Simulation summary

[CCSD(T) with measured sublimation enthalpies] reaction MoO2(acac)2(g) + 6 SiH(CH3)3(g) → Mo(s) + 6 Si(CH3)3(OH)(g) + 5/2 CHCCCH(g) + 9/2 H2(g), acac: acetylacetonate: ΔrH(298 K) = 3.81 eV
[CCSD(T) with measured sublimation enthalpies] net ALD cycle Ru(CH2CHCHCH2)(CO)3 (g) + 3/4 CH3CH2OH (g) → Ru (s) + 1/4 CH2CHCHCH2 (g) + 3/4 CH3CHO (g) + 3 CH2CO (g): ΔrH(298 K) = 3.54 eV
[ωB97M(2) with measured sublimation enthalpies] reaction Ir(acac)3(g) + 57/2 O3(g) → Ir(s) + 9 CO2(g) + 6 CO(g) + 57/2 O2(g) + 21/2 H2O(g), acac: acetylacetonate (remark: the same calculation in ωB97M-V missed its lab check): ΔrH(298 K) = -109.80 eV
[ωB97M(2) with measured sublimation enthalpies] reaction Rh(Me-amd)(CO)2(g) + 2 NH3(g) → Rh(s) + 4 HCN(g) + 2 CO(g) + 11/2 H2(g), Me-amd: N,N'-dimethylacetamidinate (remark: the same calculation in ωB97M-V missed its lab check): ΔrH(298 K) = 6.85 eV